DFT results

BEEF-vdW predicts that La8Au6LiCu (Fmm2) (remark: doubtful: it includes the strain energy of another functional's geometry) has an energy of mixing from La4Au3Cu and La4Au3Li in the Pmm2 structure of -1.011 meV/atom.